| Formula | Symmetry | Case | Functional | Density ρ [g cm⁻³] | Crystal binding energy relative to isolated atoms [eV/atom] | Density of states at the Fermi level [per eV per atom] |
|---|---|---|---|---|---|---|
| tetragonal FeHf5Te2 | I4/mcm | no spin | r2SCAN+rVV10 | 12.39 | 5.81 | 0.73 |